PtAg2 (space group P-3m1), (10-11) surface, 9.2 Å film; PBEsol (remark: doubtful); N(E) within ~0.2 eV of E<sub>F</sub>: 0.418 states/eV per atom
L21 ScPd<sub>2</sub>Al; mBEEF; N(E) within ~0.2 eV of E<sub>F</sub>: 0.440 states/eV per atom; ⟨v<sub>F</sub>⟩: 6.919 10⁵ m/s
TiTa<sub>2</sub>Ru<sub>5</sub>Al<sub>2</sub> intermetallic (space group P4/mmm, No. 123), (101) surface, 12.1 Å film; HSE06; N(E) within ~0.2 eV of E<sub>F</sub>: 0.321 states/eV per atom
NiAl2 (space group I4/mmm); r²SCAN; N(E) within ~0.2 eV of E<sub>F</sub>: 0.379 states/eV per atom
Ti5Pd3 (space group P4/mmm), (110) surface, 6.1 Å film; PBEsol; N(E) within ~0.2 eV of E<sub>F</sub>: 1.432 states/eV per atom
Mo1 S3 Ta1 Te1 (space group P2/m, No. 10), freestanding sheet, 2 layers; MS0; N(E) within ~0.2 eV of E<sub>F</sub>: 0.487 states/eV per atom
Zr<sub>3</sub>CoAl<sub>3</sub>Sn<sub>2</sub> intermetallic (space group P-62m, No. 189); HSEsol; N(E) within ~0.2 eV of E<sub>F</sub>: 0.272 states/eV per atom; spin polarization near E<sub>F</sub>: -11.14 %; largest single-site spin moment (m<sub>max</sub>): 1.425 μB
Ta4ZnGaC2 (space group P-6m2), (11-20) surface, 7.7 Å film; HSE06; N(E) within ~0.2 eV of E<sub>F</sub>: 0.344 states/eV per atom
Y3RhPd2Sn3 (space group P-62m); PBEsol; N(E) within ~0.2 eV of E<sub>F</sub>: 0.443 states/eV per atom
ZrRuAl intermetallic (space group P-62m, No. 189), (10-10) surface, 14.7 Å film; r²SCAN; N(E) within ~0.2 eV of E<sub>F</sub>: 0.624 states/eV per atom
barium gallium germanide (BaGa<sub>2</sub>Ge<sub>2</sub>) (space group P-3m1, No. 164); LDA; N(E) within ~0.2 eV of E<sub>F</sub>: 0.232 states/eV per atom
Y<sub>4</sub>CuIn intermetallic (space group P2<sub>1</sub>/m, No. 11), (100) surface, 10.4 Å film; PBEsol; N(E) within ~0.2 eV of E<sub>F</sub>: 1.262 states/eV per atom
strontium phosphide (Sr<sub>2</sub>P) (space group R-3m, No. 166), (10-11) surface, 11.2 Å film; r2SCAN+SOC; N(E) within ~0.2 eV of E<sub>F</sub>: 0.449 states/eV per atom
hafnium cobalt silicide (HfCoSi) (space group Pnma, No. 62), (010) surface, 5.7 Å film; LDA; N(E) within ~0.2 eV of E<sub>F</sub>: 0.670 states/eV per atom
Ca2PdAu (space group Fm-3m), (110) surface, 12.5 Å film; r²SCAN (remark: doubtful); N(E) within ~0.2 eV of E<sub>F</sub>: 0.514 states/eV per atom
scandium nickel carbide (ScNiC<sub>2</sub>) (space group P4/nmm, No. 129), (100) surface, 5.0 Å film; r²SCAN; N(E) within ~0.2 eV of E<sub>F</sub>: 0.465 states/eV per atom
molybdenum cobalt germanide (MoCoGe) (space group Pnma, No. 62), (001) surface, 6.9 Å film; PBEsol; N(E) within ~0.2 eV of E<sub>F</sub>: 1.054 states/eV per atom
Fe3Co2Ni3 (space group P4mm); HSE06; N(E) within ~0.2 eV of E<sub>F</sub>: 0.401 states/eV per atom; spin polarization near E<sub>F</sub>: -51.11 %; largest single-site spin moment (m<sub>max</sub>): 3.139 μB
iridium aluminum oxide (IrAlO<sub>4</sub>) (space group Cmmm, No. 65), (100) surface, 6.2 Å film; HSE06; N(E) within ~0.2 eV of E<sub>F</sub>: 0.191 states/eV per atom
Ni2AuIn2 (space group P4/mbm), (100) surface, 6.9 Å film; r²SCAN; N(E) within ~0.2 eV of E<sub>F</sub>: 0.611 states/eV per atom
scandium hafnium palladium germanide (Sc<sub>2</sub>HfPd<sub>3</sub>Ge<sub>3</sub>) (space group Amm2, No. 38); HSE06; N(E) within ~0.2 eV of E<sub>F</sub>: 0.419 states/eV per atom
Fe2CoNi (space group R3m), (11-20) surface, 7.4 Å film; r²SCAN (remark: doubtful: the cells may differ in a second way, such as a distortion that only some of them made, so their differences needn't come from the stated change); N(E) within ~0.2 eV of E<sub>F</sub>: 0.757 states/eV per atom; spin polarization near E<sub>F</sub>: -55.69 %
hafnium tantalum niobium germanide (Hf<sub>2</sub>TaNbGe<sub>2</sub>) (space group Immm, No. 71), (001) surface, 22.0 Å film; PBEsol; N(E) within ~0.2 eV of E<sub>F</sub>: 0.607 states/eV per atom
Y<sub>8</sub>Ti intermetallic (space group I4/mmm, No. 139), (101) surface, 8.8 Å film; r²SCAN; N(E) within ~0.2 eV of E<sub>F</sub>: 1.628 states/eV per atom